At the rev-vdW-DF2 level, cyclo[C(CHCH)CHCHCHCHCH]* + O* → cyclo[C(CHCH)CCHCHCHCH]* + OH* on Mo(321) (remark: the barrier may be too low, as DFT didn't follow the whole path) shows a TS C···H distance (bond cleavage) of 1.71 Å, a H-O bond length in the transition state (forming bond) of 1.08 Å, a magnitude of the TS imaginary frequency with the slab atoms held fixed of 301 cm^-1, a net atomic Bader charges summed over the adsorbate in the transition state of -2.73 e and a change in forward activation energy on including zero-point energy of -0.12 eV. At the rev-vdW-DF2 level, CH2C(O)NC* → CHC(O)NC* + H* on Ru(10-15) shows a TS C···H distance (bond cleavage) of 1.52 Å, a magnitude of the TS imaginary frequency with the slab atoms held fixed of 921 cm^-1, a net atomic Bader charges summed over the adsorbate in the transition state of -1.44 e and a change in forward activation energy on including zero-point energy of -0.16 eV. At the rev-vdW-DF2 level, the reaction CH2CH* + O* → C2H2* + OH* on Rh(111) (remark: a lower path, on which other bonds change too, may exist) shows a TS C···H distance (bond cleavage) of 1.41 Å, a H-O bond length in the transition state (forming bond) of 1.35 Å, a magnitude of the TS imaginary frequency with the slab atoms held fixed of 1573 cm^-1, a net atomic Bader charges summed over the adsorbate in the transition state of -0.86 e and a change in forward activation energy on including zero-point energy of -0.13 eV.